Simulation summary

## SrBiO3 (space group R-3), (11-20) facet, film thickness 6.1 Å
hybrid DFT (HSE06) results
computed E_gap: 2.24 eV

## Mo3CoNi2Si3 (space group Imm2), (100) facet, film thickness 7.4 Å
DFT (PBEsol) results
work function Φ: 4.88 eV

## CaCoSi (space group P4/nmm)
DFT (r2SCAN) results
computed E_gap: 0.00 eV

## O1-NiO2 (space group P-3m1), Cd substituting for Ni, 11.1% Cd
r2SCAN+rVV10 results
net spin magnetisation per cell: 2 Bohr magnetons
highest spin moment of any atom: 0.309 Bohr magnetons

## Mg2CdHgSe4 (space group Cm), (010) facet, film thickness 10.7 Å
HISS+SOC results
computed E_gap: 2.72 eV

## Cs4AsP5 (space group Cm)
hybrid DFT (HSE06) results
crystallographic density D_x: 3.378 g/cm3
mean nearest-neighbour (NN) spacing: 2.753 Å
a-axis lattice constant: 9.555 Å
lattice constant b: 10.18 Å
c-axis length: 9.025 Å
interaxial angle β in the conventional cell: 121.4 degrees

## Au4In2Sb (space group R-3m)
DFT (PBEsol) results
near-Fermi-level density of states (DOS, window half-width ≈ 0.2 eV): 0.369 states/eV per atom

## In3GaAs4 (space group Pmm2), Al_In defect (site 2 of 2), 1/12 substitution
DFT (r2SCAN) results
a-axis lattice constant: 4.214 Å
lattice constant b: 8.438 Å
c-axis length: 5.982 Å
mean distance between the dopant and its 4 nearest neighbours: 2.482 Å
ΔV_atom/V_atom: -1.390 %

## RhMn3Te8 (space group R-3m), isolated sheet, 2 monolayers
hybrid DFT (HSE06) results
work function Φ: 5.11 eV

## SrCuO6I (space group P312), neutral O_i defect, 27 atoms per supercell, pure elements as reference
DFT (r2SCAN) results
remark: doubtful: two programs disagree under PBEsol
energy of formation: 1.54 eV

## Ca2PtPdSn4 (space group Amm2), neutral V_Pt defect, 32 atoms per supercell, pure elements as reference
hybrid DFT (HSE06) results
remark: doubtful: it includes the strain energy of another functional's geometry
energy of formation: 2.39 eV

## MgNiIn (space group Pnma), (010) facet, film thickness 4.3 Å
DFT (PBEsol) results
remark: doubtful
near-Fermi-level density of states (DOS, window half-width ≈ 0.2 eV): 0.390 states/eV per atom